Calculated properties

crystal; space group; case; theory; energy increase ΔE relative to the unsheared crystal at 21% shear strain [meV per atom]; energy increase ΔE relative to the unsheared crystal at 24.5% shear strain [meV per atom]; energy increase ΔE relative to the unsheared crystal at 28% shear strain [meV per atom]; energy increase ΔE relative to the unsheared crystal at 31.5% shear strain [meV per atom]; energy increase ΔE relative to the unsheared crystal at 35% shear strain [meV per atom]; energy increase ΔE relative to the unsheared crystal at 38.5% shear strain [meV per atom]
elemental silicon; Fd-3m, #227; periodically ordered alloy containing 1 In_Si per 16 Si lattice sites, F-43m Si15In cell, zero net charge, (111)[11-2] shear deformation with all other strains free to relax; DFT (r2SCAN); 104.4; 136.3; 170.3; 206.1; 242.1; 277.3